First-principles data

orthorhombic Fe6CoPd in Amm2; EAM (force field); bulk modulus K 181 GPa
cubic CdSb in F-43m; GGA-PBE; formation enthalpy 0.18 eV atom⁻¹ [experiment: CdSb (Pbca): formation enthalpy -14.39 kJ/mol]